Computed values

α-cristobalite SiO2(101) with 4.9 single silanols per nm², reaction O-Ga(NMe2)2* + NH3 → O-Ga(NH2)(NMe2)* + HNMe2 (co-reactant's ligand exchange; following O-H* + Ga(NMe2)3 → O-Ga(NMe2)2* + HNMe2; the grafted Ga is bonded to one O and one OH of the surface), 1.63 nm² cell by r2SCAN+rVV10 -> length of the newly formed Ga–N bond in the product 1.84 Å, length of the newly formed H–O bond in the product 1.00 Å